1. InS3Y (P21/m, No. 11): r2SCAN+rVV10 stiffness matrix element C44 22.4 GPa, stiffness matrix element C55 12.2 GPa, stiffness matrix element C66 12.1 GPa, stiffness matrix element C15 1.1 GPa, stiffness matrix element C25 3.8 GPa, stiffness matrix element C35 3.0 GPa